formula, symmetry, functional, mean Bader basin volume (Hf) [Å³], mean Bader basin volume (Ni) [Å³], mean Bader basin volume (Si) [Å³]
Hf₄NiSi, "P4/mcc, No. 124", DFT (r2SCAN), 17.7, 17.9, 20.6